Simulation summary

the oxygen vacancy with added NH near the interface of orthorhombic Hf0.5Zr0.5O2(100) on amorphous Al2O3 (distance from interface 1 into the amorphous Al2O3: 0.0 Å) was studied in r²SCAN (remark: one site in one model; a lower structure may be missing; not checked against measurements), where its binding energy (positive if bound) relative to a free NH radical (Fermi level at mid-gap of orthorhombic Hf0.5Zr0.5O2) equals 4.01 eV.

an O vacancy with added NH near the interface of SiO2 on Si(001) (model 2) (1.4 Å into the amorphous SiO2 from interface 1) was studied in r²SCAN (remark: one site in one model; not checked against measurements), where its E_b (positive if bound) relative to an isolated NH radical at fixed charge 0 equals 5.83 eV, its E_b(NH) relative to the isolated NH radical, E_b > 0 if bound, E_F = E_V of Si equals 5.83 eV, its ΔE_b (positive if bound) vs. free •NH, E_F = (E_VBM + E_CBM)/2 of Si equals 5.83 eV and its passivation energy relative to a free NH radical (positive for binding), E_F at the conduction-band edge of Si equals 5.83 eV.

V_S with NH added near the interface between amorphous HfO2 and monolayer WS2 (1.5 Å from interface 1, on the WS2 monolayer side) was studied in HISS (remark: one site in one model; the passivant doesn't stay bonded at the defect; includes a wider rearrangement of the stack; not checked against measurements), where its E_b (positive if bound) relative to an isolated NH radical at fixed charge 0 equals 6.74 eV, its binding energy (positive if bound) relative to a free NH radical (Fermi level at the VBM of monolayer WS2) equals 7.06 eV, its binding energy (positive if bound) relative to a free NH radical (Fermi level at mid-gap of monolayer WS2) equals 6.74 eV and its binding energy (positive if bound) relative to a free NH radical (Fermi level at the CBM of monolayer WS2) equals 6.06 eV.